crystal	symmetry	system	functional	result
Al$_{3}$BN$_{4}$	P$\bar{6}$m2	-	r²SCAN	calculated minimum direct band gap 2.614 eV
bromoform (CHBr$_{3}$)	P6$_{3}$	under 4 GPa	PET-OMat-S+D3(BJ) (machine-learned potential)	atomic volume 19 A^3/atom